Calculated properties

Q: What does SevenNet-0 (machine-learned potential) give for orthorhombic Fe4Co5Ni (Cmmm) (remark: doubtful: it relaxed to a cell whose proportions differ from the given one's by over 8%)?
A: The energy of formation is 0.00 eV/atom.

Q: What does PBE give for monoclinic SnSSe (Cm) (remark: doubtful: it includes the strain energy of another functional's geometry)?
A: The energy of formation is -0.35 eV/atom.

Q: What does PBE give for rhombohedral ZnSnN2 (R-3m) (remark: doubtful: it includes the strain energy of another functional's geometry)?
A: The energy of formation is 0.33 eV/atom.

Task: estimate the MACE-MPA-0+D3(BJ) (machine-learned potential) result for monoclinic HfGe3O8 (Cm).
Answer: energy of formation -2.20 eV/atom

Q: What does SevenNet-l3i5 (machine-learned potential) give for Ag2HgSiO4 (Pc)?
A: The energy of formation is -1.09 eV/atom.

Q: What does PBE give for tetragonal Cs2PbSnCl6 (P4/mmm)?
A: The energy of formation is -1.51 eV/atom.

Q: What does PBE+U give for tetragonal Eu2OsGa6Al2 (P4/mmm)?
A: The energy of formation is -0.23 eV/atom.

Q: What does WC give for tetragonal Au2Ga3Al3 (P-4m2) (remark: doubtful: it includes the strain energy of another functional's geometry)?
A: The energy of formation is -0.08 eV/atom.

Task: estimate the LAK result for orthorhombic Hf2ZrTiO8 (C222) (remark: doubtful: it includes the strain energy of another functional's geometry).
Answer: energy of formation -3.76 eV/atom

Task: estimate the PET-MAD-S 1.6 (machine-learned potential) result for hexagonal WC (P63mc).
Answer: energy of formation 0.42 eV/atom
In experiments on WC (P-6m2), the formation enthalpy is -40.2 kJ/mol (298 K).

Task: estimate the WC result for trigonal VSnTe4 (P-3m1) (remark: doubtful: it includes the strain energy of another functional's geometry).
Answer: energy of formation -0.16 eV/atom

Task: estimate the PBE result for monoclinic Mn2STe (P21/m).
Answer: energy of formation -0.28 eV/atom

Task: estimate the PBE result for Fe2PtNi (C2/m).
Answer: energy of formation -0.08 eV/atom

Q: What does LDA give for monoclinic Pd3NiGeSi3 (Pm) (remark: doubtful: it includes the strain energy of another functional's geometry)?
A: The energy of formation is -0.55 eV/atom.

Task: estimate the revTPSS result for tetragonal K3NbO8 (I-42m).
Answer: energy of formation -1.36 eV/atom

Task: estimate the PET-OMat-S (machine-learned potential) result for trigonal W2SeTe3 (P3m1) (remark: doubtful: it includes the strain energy of another functional's geometry).
Answer: energy of formation -0.15 eV/atom